Simulation summary

formula  symmetry  functional  result
TaOI2  C2/m  derived from perturbation theory for the dielectric response (r²SCAN)  maximum principal refractive index n_max 2.84; largest principal value of Z*(Ta) 8.99 e
MgZn2BN3  P63mc  r²SCAN+rVV10 with independent particles and HSE06's gap  ε∞ (IPA) 4.46; variation of the optical absorption onset with polarisation 2.33 eV; maximum theoretical power conversion efficiency (PCE) of a solar absorber layer 500 nm thick 23.6 %; linear absorption coefficient at a wavelength of 589 nm 3.32 per μm